Calculated properties

TaSn$_7$Pb$_8$Te$_{16}$ (Cm, #8) / r²SCAN+rVV10 / total magnetic moment per atom 0.1 μB per atom
MoWB (Fmmm, #69) / r2SCAN meta-GGA / atomic volume 12 A^3/atom
Na2HgO2 (I4/mmm), (211) surface / r2SCAN meta-GGA / surface energy γ 0.4 J m-2
(110) AlGa$_{15}$Mg$_8$Si$_8$As$_{32}$ surface (I-4, #82) / r2SCAN meta-GGA / surface energy γ 0.7 J m-2
Mg$_2$B$_2$O$_5$ (P-1, #2) / r2SCAN meta-GGA / formation energy from the elements -2.9 eV atom⁻¹
Sc$_3$Se$_2$S (Immm, #71) / DFT (PBEsol) / total magnetic moment per atom 0.0 μB per atom
HfBr (R-3m) / r²SCAN+rVV10 / ρ 8.90 g/cm³ / energy relative to competing phases -118 meV atom⁻¹ / cohesive energy (E$_{coh}$) 5.19 eV atom⁻¹ / D(E$_F$) 0.12 per eV per atom
Tl2AsF5 (Cm) / HSE06 hybrid DFT / calculated minimum direct band gap 4.73 eV / bandgap calculated with spin–orbit coupling (SOC) 4.51 eV
Ga$_8$PbSi$_7$O$_{28}$ (P1, #1) / r2SCAN meta-GGA / total magnetic moment per atom 0.0 μB per atom
tetragonal spinel TiMn$_2$O$_4$ / r²SCAN+U / surface oxygen vacancy formation energy 5.23 eV
Ca6RuO7(OH) (I4mm) / r2SCAN meta-GGA / formation energy from the elements -2.6 eV atom⁻¹
Hf$_5$Ba$_6$S$_{16}$ (I4/mmm, #139) / r²SCAN+rVV10 / total magnetic moment per atom 0.0 μB per atom
CaThAs$_2$O$_8$ (I-4m2, #119) / r2SCAN meta-GGA / ρ 5.45 g/cm³ / energy relative to competing phases -48 meV atom⁻¹ / cohesive energy (E$_{coh}$) 5.59 eV atom⁻¹ [experiment: Ca0.5Th0.5AsO4 (alloy, zircon, I41/amd): density 5.479 g/cm³ (directly measured density)]
Zn$_{11}$PdLa (C2/m, #12) / r2SCAN meta-GGA / ρ 7.76 g/cm³ / energy relative to competing phases 40 meV atom⁻¹ / cohesive energy (E$_{coh}$) 2.14 eV atom⁻¹ / D(E$_F$) 0.32 per eV per atom
(010) Cd$_7$MgAg$_{16}$Si$_8$S$_{32}$ surface (Cm, #8) / r2SCAN meta-GGA (remark: perhaps lowered by a distortion) / surface energy γ 0.5 J m-2
MoIr$_7$N$_{16}$ (P1, #1) / r2SCAN meta-GGA (remark: the magnetic order is undecided) / largest atomic magnetic moment 0.66 μ_B / magnetization 0.06 T / energy gain of the FM state over the most stable alternative spin configuration 1 meV per magnetic atom
MgAg12Zn6 (R-3) / r2SCAN meta-GGA / shear elastic modulus 25 GPa / modulus of elasticity in tension 69 GPa
Cu$_2$GeTe$_2$Se (Imm2, #44) / r²SCAN+rVV10 / shear elastic modulus 25 GPa / modulus of elasticity in tension 67 GPa
(11-22) ordered Hf$_{0.75}$Zr$_{0.125}$Ti$_{0.125}$ surface (P-6m2, #187) / r2SCAN meta-GGA / vacuum work function 3.4 eV
Cd$_3$IrLa$_3$ (Fd-3m, #227) / r2SCAN meta-GGA / bulk modulus B 57 GPa
HoSr$_2$SbO$_6$ (Fm-3m, #225) / r2SCAN meta-GGA / formation energy from the elements -2.9 eV atom⁻¹
RuIn$_{24}$As$_7$Se$_{24}$ (P1, #1) / r²SCAN+rVV10 (remark: the magnetic order is undecided) / largest atomic magnetic moment 0.70 μ_B / magnetization 0.01 T / energy gain of the FM state over the most stable alternative spin configuration 0.0 meV per magnetic atom
HfSc$_5$N$_5$ (C2/m, #12) / r2SCAN meta-GGA / elongation of the equilibrium morphology 1.03 / equilibrium crystal shape (ECS) flatness 1.038 / dominant facet family's share of the equilibrium crystal shape (ECS) area 35 % / average surface energy of the equilibrium crystal shape 1.43 J m-2 / energy of formation of a 5 nm nanocrystal -1.805 eV atom⁻¹ / sphericity Ψ of the equilibrium particle shape 0.81
(010) Ga$_3$Ca$_7$N$_2$ surface (Cmmm, #65) / r²SCAN+rVV10 / surface energy γ 0.8 J m-2
Sb$_3$PTe$_6$ (P2$_1$/m, #11) / HSE06+D3 / atomic volume 30 A^3/atom
GaAsSe3 (Cmc21), (010) surface / r²SCAN+rVV10 / electron affinity χ from a semilocal functional 4.38 eV / ionization potential (semilocal DFT) 5.54 eV
La2O2Te (I4/mmm) / G0W0 from r²SCAN / calculated QP gap at the G0W0 level 3.33 eV
Sn$_3$AgRb (I4mm, #107) / r²SCAN+rVV10 / formation energy from the elements -0.2 eV atom⁻¹
Bi$_2$TeS$_2$ (R3m, #160) / r²SCANh / formation energy from the elements -0.3 eV atom⁻¹
Y2ZrN3 (I4/mmm), (001) surface / RPBE / DFT-RPBE adsorption energy E$_{ads}$ of N 0.26 eV
ScSe$_2$S (Cmcm, #63) / r²SCAN+D4 / sliding barrier ΔE$_{slide}$ 2.67 meV Å⁻² / interlayer sliding barrier (at the harder gap if there are two) 2.67 meV Å⁻²
(001) PtMg$_2$Y surface (Cmcm, #63) / r2SCAN meta-GGA / vacuum work function 3.2 eV